DFT results

Formula & System & Functional & Remark & Segregation energy from an interstitial site in bulk Rh (negative if bound) (most stable site) [eV] \\
\hline
N-doped Rh Σ5 (210)[001] symmetric tilt grain boundary (fcc) & areal solute density 1/0.81 nm⁻² & RPBE & the same calculation in r2SCAN missed its lab check & -1.05 \\
B segregant at the Ti-terminated Rh(111)/TiN(111) coincidence interface & 1 solute per 1.00 nm², 16:13 surface unit cell match, twist angle 13.9°, TiN strain -0.4% and -0.4% & r2SCAN & not checked against measurements; an idealized interface, with no sites tried inside the TiN & -0.28 \\